DFT (LDA) predicts that K₂TeCl₆ (Fm3̄m) (fixed Tl₂TeCl₆ cell) has a ν (Hill average) of 0.317, a longitudinal acoustic velocity (polycrystalline average) of 3.640 km/s, a shear sound speed (polycrystalline) of 1.885 km/s and a θD^el of 213.6 K.

DFT-PBE predicts that CsCl-type AgLi (Pm3̄m) has a ν (Hill average) of 0.355.